First-principles data

PBEsol predicts that Zr-substituted Ruddlesden-Popper Sr5Ti4O13 (2 Zr on Ti sites per 2 f.u.) (lowest arrangement found, stress-free, space group Cc) (remark: not checked against measurements) has a lowest zone-center optical phonon (44-atom cell, no LO-TO splitting) of 55 cm-1 and a highest zone-center optical phonon (44-atom cell, no LO-TO splitting) of 820 cm-1.